Calculated properties

We ran r²SCAN with HSE06's shift on amorphous As₀.₀₆Sb₀.₀₈Te₀.₈₆ (remark: a learned potential made the glass) and found that its refractive index at 1550 nm is 4.811.
We ran r²SCAN+rVV10 on amorphous Ga₀.₀₈P₀.₁₂Se₀.₈ (remark: a learned potential made the glass) and found that its density is 4.081 g/cm³, its Young's modulus is 15.3 GPa, its mean coordination is 2.36, its mean bond length is 2.347 Å and its formation energy is -0.0684 eV/atom.
We ran DFT (r2SCAN) on amorphous Al₀.₅₈Sc₀.₃₄Hf₀.₀₈O₁.₅₄ (remark: a learned potential made the glass) and found that its static dielectric constant is 12.3.
We ran r²SCAN+rVV10 on amorphous Sn₀.₅₁In₀.₂₃Si₀.₁₈Al₀.₀₈O₁.₈₅ (remark: a learned potential made the glass) and found that its density is 5.816 g/cm³, its Young's modulus is 121 GPa, its mean coordination of the cations is 5.46, its mean bond length is 2.017 Å and its formation energy is -2.07 eV/atom.
We ran DFT (r2SCAN) on amorphous Zn₀.₄₆In₀.₂₇Sn₀.₂₇Ox (remark: a learned potential made the glass) and found that its static dielectric constant is 16.0.
When amorphous Si23As18Se41Te18 is calculated with r²SCAN+rVV10 (remark: a learned potential made the glass), the density is 3.969 g/cm³, the Young's modulus is 15.4 GPa, the mean coordination is 2.65, the mean bond length is 2.406 Å and the formation energy is -0.186 eV/atom.
When amorphous Ag15Ge9Te56S20 is calculated with r²SCAN with HSE06's shift (remark: a learned potential made the glass; this method failed a lab check: Tauc gap, between like materials), the calculated Tauc gap is 0.305 eV.
We ran DFT (r2SCAN) on amorphous Fe₀.₇Ta₀.₀₆Si₀.₀₈B₀.₁₆ (remark: a learned potential made the glass) and found that its density is 8.003 g/cm³, its mean coordination is 12.2, its mean bond length is 2.519 Å and its formation energy is -0.0221 eV/atom.
We ran DFT (r2SCAN) on amorphous Co₀.₈₂Cr₀.₀₅B₀.₁₃ (remark: a learned potential made the glass) and found that its density is 8.414 g/cm³, its mean coordination is 12.3, its mean bond length is 2.449 Å and its formation energy is 0.0875 eV/atom.
When amorphous Ge₀.₀₉Sb₀.₁₅Te₀.₅₆S₀.₂ is calculated with r²SCAN with HSE06's shift (remark: a learned potential made the glass), the refractive index at 1550 nm is 3.996.
We ran r²SCAN+rVV10 on amorphous Sn₀.₀₈Sb₀.₂₆Se₀.₆₆ (remark: a learned potential made the glass) and found that its density is 5.111 g/cm³, its Young's modulus is 20.1 GPa, its mean bond length is 2.629 Å and its formation energy is -0.176 eV/atom.
When amorphous Ge21Sn15Te53Se11 is calculated with r²SCAN+rVV10 (remark: a learned potential made the glass), the density is 5.552 g/cm³, the Young's modulus is 23.7 GPa, the mean coordination is 2.77, the mean bond length is 2.756 Å and the formation energy is -0.0542 eV/atom.